At the r2SCAN+U+rVV10 level, Ag6MnCl12 (R-3) shows a plasma frequency of 0.81 eV, a rms Fermi velocity of 1.38 ×10⁵ m/s, a resistivity times mean free path of 121 ×10⁻¹⁶ Ω m², a lowest plasma frequency of 0.77 eV, a highest plasma frequency of 0.83 eV and a resistivity times mean free path along best axis of 121 ×10⁻¹⁶ Ω m².